With RPBE//rev-vdW-DF2, we obtain for cyclic CH(SiI$_2$)CHCHCHCH adsorbed on the Si-terminated (10$\bar{1}$1) surface of hexagonal MoSi$_2$ (remark: the same calculation in rev-vdW-DF2 missed its lab check; the surface itself rearranges; some starts fell apart, so it may be short-lived) a formation energy relative to HI(g), SiH$_4$(g), CH$_4$(g) and H$_2$(g) of 5.47 eV.
Calculations on one H2 molecule in CH$_2$-bridged OSG (SiCOH) with CH$_2$ at 25% of the bridging sites (modeled as Si$_{32}$C$_{16}$O$_{48}$H$_{32}$) (lowest-energy site in one cell, centered 2.55 Å from the nearest atom of the pristine glass, shortest H–H contact 2.56 Å) with rev-vdW-DF2 on r2SCAN+rVV10 geometries (remark: not checked against measurements; the glass is a bond-switching model) yield a binding energy of the dissolved species in the host (free gas as zero, negative if bound) of -0.12 eV.
Calculations on Rh on Ga's site in wurtzite GaN (P63mc) (net spin 0 μB at charge +2 and 1 μB at charge +1) with DFT-r2SCAN (remark: from an extrapolated curve; such barriers missed their lab check, and real ones can be far lower) yield a classical thermal barrier for electron capture from the 1D configuration-coordinate model, starting charge state +2 of 0.74 eV.
With ωB97M(2)//PBE0-D3(BJ), we obtain for the gas-phase reaction Mo(OtBu)5 → Mo(OH)(OtBu)4 + Me2C=CH2 (remark: not checked against measurements) a 298 K reaction enthalpy of 57.8 kJ/mol.
Calculations on the $\mathrm{Se_{Si}}$ defect in zinc-blende Si$_{0.5}$Ge$_{0.5}$ (F$\bar{4}$3m) (atomically ordered alloy, net magnetization 0 μB/cell (q = +2), 1 μB/cell (q = +1)) with DD-r2SCAN (remark: such barriers missed their lab check, and real ones can be far lower) yield a classical activation energy for hole capture at charge +1, from the CC diagram of 0.82 eV and an E$_b$ (Marcus), hole capture, q = +1 of 0.76 eV.
With ωB97M-V/SMD//B3LYP-D4, we obtain for the aqueous cleavage of the B-N bond of B(OH)2-NHB(NH2)2 (a cluster model of boron nitride) by F⁻ (extra explicit waters: 3, etchant: 1 M, mechanism: associative) (remark: this method missed its lab check) a Gibbs free energy of the reactant complex relative to the separated reactants at 25 °C of 24.5 kJ/mol, a G$_{rel}$ of the 1st TS (forming B–F bond, 25 °C, zero at separated reactants) of 68.1 kJ/mol, a relative Gibbs energy of intermediate 1 (adduct, 25 °C, separated reactants = 0) of 49.5 kJ/mol, a relative free energy of the second transition structure (H transfer) at 25 °C, with the sum of the isolated reactants set to zero of 70.3 kJ/mol, a G(INT2, adduct) − G(separated reactants) at 25 °C of 60.7 kJ/mol and a Gibbs energy ΔG of transition state 3 (hydrogen transfer step) with respect to infinitely separated reactants at 25 °C of 69.0 kJ/mol.
With B2GP-PLYP-D3(BJ)//ωB97X-D3(BJ), we obtain for gaseous B2H6 (name: diborane) a vertical IE of 12.03 eV and an adiabatic ionization potential of 11.12 eV.
With DFT-r2SCAN, we obtain for a Ga atom (bonded to 5 O; 3.05 Å from the defect) at interstitial H (charge -1; as a hydroxyl; nearest metals In at 2.4 Å, In at 2.6 Å, In at 2.7 Å, In at 2.8 Å and Ga at 3.1 Å) in amorphous indium gallium oxide with an atomic In:Ga ratio of 2:1 (remark: not checked against measurements; a learned potential made the glass; metals trap two of the electrons, and in HSE06 such forms are almost never as stable as charge +1; without the cell's charged background, about 0.2 eV higher per unit of positive charge; with the core hole its sign may differ) an initial-state Ga 1s binding energy relative to the average for gallium in the defect-free film of -0.10 eV and a Ga 1s BE shift (initial state only, same atom, defective minus pristine) of 0.24 eV.
Calculations on an unsupported 6-cation-layer ZrO$_2$ (010) slab cleaved from the monoclinic P21/c phase (2 O removed per 27 Å² of each surface, with 2 F added in place of each) with r2SCAN on r2SCAN+rVV10 geometries (remark: not checked against measurements) yield an E$_{surf}$ (mean of both faces, relative to the crystal and free HF and H2O at 0 K) of -1.21 J/m^2, an E$_{form}$ referenced to monoclinic P21/c bulk and free molecular HF and H$_2$O at 0 K of -337.6 meV per cation, an energy of the exchange reaction between the bare film and HF, evolving H$_2$O, per O replaced by 2 F (negative if exothermic) of -2.173 eV and an absolute vacuum-level difference between the two surfaces of 0.00 eV.
With r2SCAN+rVV10//rev-vdW-DF2, we obtain for the reaction CNH* → NH* + C* on Ir(111) (remark: not checked against measurements) a ΔE of reaction with adsorbates at infinite separation of -0.45 eV.
Calculations on an O atom (neighbours Ga at 1.86 Å (which has 4 O), Zn at 2.04 Å (4 O), In at 2.13 Å (4 O), In at 2.46 Å (6 O); 2.4 Å from the defect) at an O vacancy holding one H (charge +1; as H on metal; the missing O was bonded to 1 In, 1 Ga and 2 Zn; nearest metals Zn at 2.0 Å, Zn at 2.0 Å, In at 2.2 Å, Ga at 2.5 Å and Zn at 3.4 Å) in In-Ga-Zn oxide (amorphous, 1:1:2 metal atomic ratio) with r2SCAN ΔSCF (remark: not checked against measurements; a learned potential made the glass; without the cell's charged background, about 0.2 eV higher per unit of positive charge) yield an O 1s chemical shift in binding energy, referenced to the average of all O sites in the defect-free film of 0.53 eV.
Calculations on a lone iridium adatom on otherwise adsorbate-free β-Si$_3$N$_4$(0001) (no reaction with the surface) with DFT-PBEsol (remark: the same calculation in r2SCAN+rVV10 missed its lab check; the surface is metastable, as it has a lower form) yield a binding energy relative to the free atom (positive = bound) of 6.86 eV.
Calculations on 4H-SiC (P63mc) with Sn on 1.56% of the Si sites (7.6×10²⁰ cm⁻³) (periodic array of neutral dopants, site beside 4 C (hexagonal), at the undoped r2SCAN lattice, site symmetry 3m, no spin-orbit coupling) with TASK on r2SCAN geometries (remark: not checked against measurements; another form is close in energy, and other methods may prefer it) yield an energy separation of filled and empty bands in the doped crystal at the calculated k-points of 2.936 eV.
With LDA on r2SCAN+rVV10 geometries, we obtain for a free-standing (100) film of 6 cation layers cut from rutile (P42/mnm) TiO2 (2×2 cell, with 5 H2O taken up on each face per 54 Å² cell) (remark: not checked against measurements; these methods wrongly put other TiO2 phases below rutile) an energy with respect to bulk rutile (P42/mnm) and gas-phase H$_2$O at 0 K of -254.3 meV per cation.
With transition-state theory with Eckart tunneling on PW6B95-D3(BJ)//ωB97X-D3(BJ), we obtain for the gas-phase oxidative addition of CH$_3$OH to Ir(acac)(CO) to give IrH(CH$_3$O)(acac)(CO) (acac: acetylacetonate) (remark: the same calculation in ωB97M-V missed its lab check on rates; overstated, as the saddle lies below the reactants; may be far slower at low pressure) a common logarithm of the high-pressure limiting rate coefficient in cm³ molecule⁻¹ s⁻¹ at 100 °C of -9.5, a common logarithm of the high-pressure limiting rate coefficient in cm³ molecule⁻¹ s⁻¹ at 200 °C of -10.3, a common logarithm of the high-pressure limiting rate coefficient in cm³ molecule⁻¹ s⁻¹ at 300 °C of -11.0 and a common logarithm of the high-pressure limiting rate coefficient in cm³ molecule⁻¹ s⁻¹ at 400 °C of -11.5.
With r2SCAN ΔSCF on r2SCAN+rVV10 geometries, we obtain for a surface O atom (bonded to 2 Hf, and to Si of the adsorbate; 0.2 Å above the adsorbate-free surface's top heavy atom) beside reacted Si2Cl6 (split into Cl4Si2 (on Hf and O) and 2 × Cl (on Hf)) on bare monoclinic HfO2(-111) (coverage 0.76 per nm²) (remark: its lab check passed, but had no case like this; other products may be lower) an O 1s core-electron binding energy (CEBE) from the adsorbate-free substrate's vacuum level on a scale anchored to one measured line of 536.86 eV, an E$_B$(O 1s) − E$_B$(substrate O 1s) of 1.38 eV, an O 1s CLS in the initial-state approximation, relative to the substrate peak of 0.82 eV and a relaxation contribution to the O 1s chemical shift with respect to the substrate peak of 0.56 eV.
With r2SCAN+rVV10, we obtain for a Cl atom (in Cl3Hf; bonded to Hf, and to Ti of the surface; one of 3 alike) of the adsorbed product of the step HfCl4 → HfCl3* + Cl* on bare TiN(100) (coverage 0.86 per nm²) (remark: the program warned about the relaxation's electronic state; the product may have lower forms) a bond length d(Cl-Hf) of 2.36 Å, a Cl–Ti(surf) bond length of 2.64 Å and a height above the topmost non-hydrogen atom of the adsorbate-free surface of 2.6 Å.
With DFT-PBEsol, we obtain for anatase TiO$_2$ co-doped with 2 In and 2 Sb on Ti sites per 8 formula units (most stable configuration found, fully relaxed cell, P2221 symmetry) (remark: not checked against measurements) a computed band gap of 2.72 eV.
Calculations on the gas-phase reaction Zr(NMe2)4 → Zr(NMe2)3 + NMe2 with a collision-limit estimate on CCSD(T)//PBE0-D3(BJ) (remark: not checked against measurements) yield a log10 of the upper-bound first-order rate constant (s⁻¹) in the high-pressure limit at 200 °C of -21.4, a log10 of the upper-bound first-order rate constant (s⁻¹) in the high-pressure limit at 300 °C of -14.2 and a log10 of the upper-bound first-order rate constant (s⁻¹) in the high-pressure limit at 400 °C of -9.2.
Calculations on one NH3 molecule in amorphous SiOCN with 11% H (modelled as Si40O40N18C10H14) with transition-state theory on PBE0-D3(BJ) on r2SCAN+rVV10 geometries (remark: not checked against measurements; the glass is a bond-switching model; uncertain by an order of magnitude or more; a real film may be far more permeable) yield a log10 permeability in mol/(m s Pa) at 200 °C (dilute-gas limit, median of 5 cells) of -20.7 and a log10 permeability in mol/(m s Pa) at 400 °C (dilute-gas limit, median of 5 cells) of -19.1.
Calculations on the band of the bend of OH bonded to Si (the 3rd highest in wavenumber of 3 such; 3 modes per cell) at the reacting site before the step Hf-O-H* + ZrCl4 → Hf-O-ZrCl3* + HCl (earlier: HfCl4 binds at O-H and loses Cl as HCl, then H2O replaces the grafted group's Cl with OH, releasing HCl (three times)) on hydroxylated α-cristobalite SiO$_2$(101) (single silanols, 4.9 OH/nm²) (1.6 nm² supercell) with r2SCAN+rVV10 (remark: such values missed their lab check in r2SCAN+rVV10; less sure, as it couples to atoms that were held) yield a position of the band's lowest-lying mode in the harmonic approximation of 880 cm-1, a harmonic vibrational frequency of the band's highest mode of 903 cm-1, a harmonic wavenumber for polarization perpendicular to the surface of 898 cm-1 and an infrared absorption wavenumber (harmonic approx., in-plane field) of 892 cm-1.
Calculations on a rutile cell of 8 TiO$_2$ formula units in which hafnium replaces 1 of the titanium atoms (coherent epitaxial (101) film on IrO$_2$ substrate, space group P$\bar{1}$, parent rutile axes, single-domain state at 0 K, strain held fixed) with DFT-PBEsol (remark: the same calculation in r2SCAN+rVV10 missed its lab check; a very soft mode makes the permittivity uncertain normal to the film; for one orientation of the dopants; undoped rutile TiO2 comes out much too soft) yield a smallest principal static dielectric constant ε$_s$,min of 118, a median eigenvalue of the static permittivity tensor ε$_s$ of 146 and an ε$_{static}$ (largest eigenvalue) of 467.
Calculations on In on Cu's site at the coherent twin boundary on (111) in cubic copper (Fm$\bar{3}$m) with DFT-r2SCAN yield a QTAIM charge of In in the site adjacent to the fault plane of 0.42 e, a nearest-neighbor distance of In on the site nearest the fault plane of 2.603 Å, a Bader charge on In in the bulk-like region far from the fault of 0.42 e, a nearest-neighbor distance of In far from the fault of 2.602 Å and a relaxation volume Ω$_{rel}$ in the bulk-like region distant from the fault of 9.8 Å^3.
With optB88-vdW//r2SCAN+rVV10, we obtain for dichlorobis(cyclopentadienyl)hafnium adsorbed on a full inhibitor layer of acetic acid (bound by AcOH → C2H3O2* + ½ H2; 7.6 per nm²) on bare (0001) face of ruthenium (1.57 nm² surface unit cell) (remark: not checked against measurements) a molecular E$_{ads}$, negative for exothermic adsorption of -0.60 eV.
With PBEsol on HSE06 geometries, we obtain for the model's only O atom bonded to two In, one Hf and one Zn in the amorphous InGaZnO4 in a stack of a-HfO$_2$ on a-InGaZnO$_4$ (remark: atoms' shifts narrowly missed their lab check; one small model of the interface) an oxygen 1s core-level binding-energy shift (initial state) from the average over the amorphous InGaZnO$_4$ interior of -0.30 eV.
With r2SCAN + T-matrix and Boltzmann transport, we obtain for the $\mathrm{Ge_{Si}}$ defect in 4H-silicon carbide (P6$_3$mc) (4H polytype, hexagonal Si site, neutral charge state, defect concentration 1 × 10²⁰ cm⁻³, orientationally averaged) (remark: this method missed its lab check) a thermal conductivity (lattice part, 200 K) of 391 W m⁻¹ K⁻¹, a thermal conductivity (lattice part, 400 K) of 159 W m⁻¹ K⁻¹ and a thermal conductivity (lattice part, 600 K) of 106 W m⁻¹ K⁻¹.
Calculations on the etch step (*Si)3Si(CH3) + HF(g) + HF(g) → (*Si)2SiF(CH3) + *SiH + HF(g) (HF breaking the Si-Si back bond, with a second HF as the proton's relay) on Si(111), with one CH3 on each top Si atom (1.15 nm² cell) with HSE06-D3(BJ)//r2SCAN+rVV10 (remark: r2SCAN+rVV10 missed its lab check on barriers) yield a ΔE‡ relative to the adsorbed reactants of 2.12 eV, a TS energy relative to isolated reactants of 1.67 eV, a reverse activation barrier with respect to the adsorbed final state of 1.62 eV and an overall energy barrier (largest increase from any state to a subsequent one, including desorption) of 2.12 eV.
With rev-vdW-DF2, we obtain for CO/NiSi(111), Ni/Si-terminated surface (1.16 nm² surface supercell) (remark: not checked against measurements; a forced packing, past saturation) an average binding energy per adsorbate at 11.2 per nm², with negative meaning bound of -0.76 eV.
With scalar-relativistic CCSD(T), we obtain for the Rh–Hf pair (neutral atoms, isolated) (zero of energy at infinitely separated atoms, lowest electronic state obtained) (remark: not checked against measurements; lacks spin-orbit coupling, which matters here) a pair potential V(r) at r = 1.1 Å of 126.9 eV, a pair potential V(r) at r = 1.3 Å of 43.31 eV, a pair potential V(r) at r = 1.4 Å of 23.52 eV, a pair potential V(r) at r = 1.5 Å of 11.32 eV, a pair potential V(r) at r = 1.6 Å of 3.893 eV and a pair potential V(r) at r = 1.8 Å of -3.262 eV.
Calculations on rhombohedral In$_3$Te$_4$ (R$\bar{3}$m) (r²SCAN geometry) with DFT-HSE06 (remark: without dispersion, so weakly bound layers or chains may lie too far apart) yield a (ρ₀λ)_a, constant mean free path of 30.7 ×10⁻¹⁶ Ω m², a c-axis ρ₀λ figure of merit in the constant-mean-free-path approximation of 219 ×10⁻¹⁶ Ω m² and a ρλ (constant λ, from direction-averaged σ) of 43.1 ×10⁻¹⁶ Ω m².
Calculations on O vacancy near the amorphous Al$_2$O$_3$/amorphous In$_3$GaZn$_2$O$_8$ interface (5.2 Å into the a-Al$_2$O$_3$ from interface 1) with DFT-HSE06 (remark: one site in one model; shallow levels aren't counted; a nearby site is lower; a lower state of another sort isn't counted; a lower structure may be missing) yield a Fermi-level-independent charge state in the band gap of amorphous In$_3$GaZn$_2$O$_8$ of 2 e.
Calculations on the reaction IrCl(CO)(g) + e⁻ → IrCl⁺(g) + CO(g) + 2e⁻ with r2SCAN-D4//ωB97X-D3(BJ) (remark: not checked against measurements) yield a thermochemical threshold at 0 K of 12.00 eV.